Computed values

We ran r2SCAN meta-GGA on HfB2 on GaN(10-10) and found that its energy per unit interface area is 1.13 J/m2.
We ran r2SCAN meta-GGA on YCu₂/Si(110) and found that its energy per unit interface area is -0.15 J/m2.
When ZrGe2 on AlN(10-10) is calculated with r2SCAN meta-GGA, the energy per unit interface area is 2.20 J/m2.
When C49-TiSi2 on Si(110), with segregated Zr is calculated with r2SCAN meta-GGA, the energy per unit interface area is 0.60 J/m2.